Computed values

Task: estimate the DFT-LDA result for AuGaSeTe [P$\bar{6}$m2] (remark: doubtful: it includes the strain energy of another functional's geometry).
Answer: energy of formation 0.1 eV/atom

Q: What does DFT (PBEsol) give for Li$_{7}$ZrO$_{6}$ [R3]?
A: The energy of formation is -2.1 eV/atom.

Task: estimate the DFT (PBE) result for LuGa$_{2}$AlO$_{6}$ [R3] (remark: doubtful: it includes the strain energy of another functional's geometry).
Answer: energy of formation -2.4 eV/atom

Q: What does DFT (PBE) give for Dy$_{6}$Fe$_{7}$Ga$_{8}$Al$_{8}$ [I4/mmm]?
A: The energy of formation is -0.3 eV/atom.

Task: estimate the PET-MAD-S 1.6 (machine-learned potential) result for NbTaSiGe [Pmmm].
Answer: energy of formation -0.2 eV/atom

Task: estimate the MACE-MPA-0 (machine-learned potential) result for Pb$_{2}$Cd [I4/mmm].
Answer: energy of formation 0.0 eV/atom

Task: estimate the DFT (PBEsol) result for low-temperature 4H-SrMnO$_{3}$ (remark: not the ground state).
Answer: energy of formation -2.4 eV/atom

Task: estimate the PET-OMat-S (machine-learned potential) result for CuCoNi$_{2}$Al$_{4}$ [Pmmm].
Answer: energy of formation -0.5 eV/atom

Q: What does vdW-DF-C09 give for Ru$_{2}$Ni$_{6}$GeSi$_{3}$ [Pm] (remark: doubtful: it includes the strain energy of another functional's geometry)?
A: The energy of formation is -0.5 eV/atom.

Q: What does DFT (PBEsol) give for CsGe [Cmcm]?
A: The energy of formation is -0.1 eV/atom.

Q: What does DFT (PBEsol) give for Pb$_{2}$TiNbO$_{6}$ [P4/mmm] (remark: doubtful: it includes the strain energy of another functional's geometry)?
A: The energy of formation is -2.3 eV/atom.

Task: estimate the MS2 result for LaYRu$_{4}$As$_{4}$ [C2/m] (remark: doubtful: it includes the strain energy of another functional's geometry).
Answer: energy of formation -0.8 eV/atom

Task: estimate the DFT (PBE) result for ReMoS$_{3}$Se [P3m1] (remark: doubtful: it includes the strain energy of another functional's geometry).
Answer: energy of formation -0.5 eV/atom

Task: estimate the TPSS result for LaScTa2O8 [P2] (remark: doubtful: it includes the strain energy of another functional's geometry).
Answer: energy of formation -3.2 eV/atom

Q: What does DFT (PBEsol) give for PbAl$_{2}$HfO$_{6}$ [R32] (remark: doubtful: it includes the strain energy of another functional's geometry)?
A: The energy of formation is -2.7 eV/atom.

Q: What does PET-OMAD-S (machine-learned potential) give for Pt$_{2}$TaSi [Pmc2$_{1}$]?
A: The energy of formation is -0.7 eV/atom.

Task: estimate the PET-MAD-S 1.6 (machine-learned potential) result for MgCdS2 [R3m].
Answer: energy of formation -1.3 eV/atom

Q: What does WC give for SrCu2As2 [P-3m1] (remark: doubtful: it includes the strain energy of another functional's geometry)?
A: The energy of formation is -0.4 eV/atom.

Task: estimate the BLYP result for TaW$_{2}$MoP$_{4}$ [Amm2] (remark: doubtful: it includes the strain energy of another functional's geometry).
Answer: energy of formation -0.4 eV/atom

Q: What does WC give for Pt$_{2}$SeTe$_{3}$ [C2/m] (remark: doubtful: it includes the strain energy of another functional's geometry)?
A: The energy of formation is -0.4 eV/atom.

Task: estimate the PET-OMAD-S (machine-learned potential) result for Cu$_{6}$GaSn [Pmm2].
Answer: energy of formation -0.1 eV/atom

Q: What does PET-OMat-S+D3(BJ) (machine-learned potential) give for NaGaTe2 [I4/mcm]?
A: The energy of formation is -0.6 eV/atom.

Task: estimate the DFT (PBE) result for BiNbO$_{4}$ [P$\bar{4}$m2].
Answer: energy of formation -1.9 eV/atom

Task: estimate the DFT (PBEsol) result for Ca$_{3}$F$_{2}$Br$_{4}$ [I4/mmm] (remark: doubtful: it includes the strain energy of another functional's geometry).
Answer: energy of formation -2.6 eV/atom